First-principles data

LaCu2O4 (space group C2/c, no. 15) by r2SCAN+U (remark: the magnetic order is undecided) => net spin moment 0.1 μB per atom
Mn2In (space group I4/mmm, no. 139) by r²SCAN => density 7.15 g/cm^3, E_coh per atom 2.97 eV per atom, D(E_F) 0.512 per eV per atom
InGe (space group F-43m, no. 216) by r²SCAN => atomic volume 29 Å³ per atom
Mn3SiB (space group P-6m2) by r²SCAN => net spin moment 0.0 μB per atom
CuSiO (space group Cmcm, no. 63) by r²SCAN => computed band gap 0.0 eV
TiNb2Al (space group R-3m) by r²SCAN => rigidity modulus 42.6 GPa, Young's modulus 117 GPa
Sc3Nb2Fe8Zn2 (space group I-4, no. 82) by r²SCAN => density 6.85 g/cm^3, E_compound − E_competing phases 93 meV atom⁻¹, E_coh per atom 4.42 eV per atom, D(E_F) 0.77 per eV per atom
NaMgScTeO6 (space group P2_1, no. 4) by r²SCAN => rigidity modulus 78 GPa, Young's modulus 198 GPa
ordered Mg0.25Zn0.75O (space group I4/mmm, no. 139), (1 0 0) face by r²SCAN => ionisation energy 4.9 eV
RbCr2OsO6 (space group P6_322, no. 182) by r²SCAN => μ_0M (r2SCAN) 0.00 T
Cr3CoNiSiC (space group F-43m, no. 216), (1 0 0) face by r²SCAN => electron work function 3.8 eV
Mg3CrRu2 (space group I-4m2, no. 119) by r²SCAN => atomic volume 17 Å³ per atom